Calculated properties

[PBE] MnAsS (Pmn21, No. 31): heat of formation = -0.40 eV atom⁻¹
[r2SCAN] LuMn2S4 (Fd-3m): heat of formation = -1.30 eV atom⁻¹